Hf2SSe2Te (#156), antimony at the tellurium position, on 1 of 4 sublattice sites / PBE+D3(BJ) / substitution energy 1.2 eV
Ag9In2Sn (P2/m), Mg substituting for Ag (site 4 of 4), 1 in 18 / GGA-PBEsol / substitution energy -0.4 eV
SiSSe, As substituting for Se in a sheet, 1 in 12 / GGA-PBE (remark: doubtful: it includes the strain energy of another functional's geometry) / substitution energy 1.8 eV
AuSb2 (#205), lead at the antimony position, on 1 of 16 sublattice sites / r2SCAN meta-GGA / substitution energy 0.0 eV
ScInAlN3 (P-3m1), C substituting for N (next to 6 In), 1 in 24 / r2SCAN meta-GGA / substitution energy 3.2 eV
GeSi3 (#187), phosphorus at the silicon position (site 1 of 3), on 1 of 24 sublattice sites / r2SCAN+rVV10 (remark: doubtful: it includes the strain energy of another functional's geometry) / substitution energy 0.3 eV
Sn3SeTe2 (#164), bromine at the selenium position, on 1 of 4 sublattice sites / GGA-PBEsol / substitution energy 0.3 eV
Al4Se3S (#156), zinc at the aluminum position (site 2 of 4), on 1 of 16 sublattice sites / PET-OMat-S+D3(BJ) (machine-learned potential) / substitution energy 0.8 eV
In4SbP3 (#215), nitrogen at the phosphorus position, on 1 of 12 sublattice sites / DFT-LDA (remark: doubtful: it includes the strain energy of another functional's geometry) / substitution energy 0.6 eV
HgTiN2 (#156), silicon at the nitrogen position (4-fold site), on 1 of 18 sublattice sites / GGA-PBE / substitution energy 3.5 eV
GaAl2N3 (#186), germanium at the gallium position, on 1 of 8 sublattice sites / RPBE+D3 (remark: doubtful: it includes the strain energy of another functional's geometry) / substitution energy 2.3 eV
CdHgS2 (#160), gallium at the cadmium position, on 1 of 7 sublattice sites / DFT-LDA / substitution energy 0.3 eV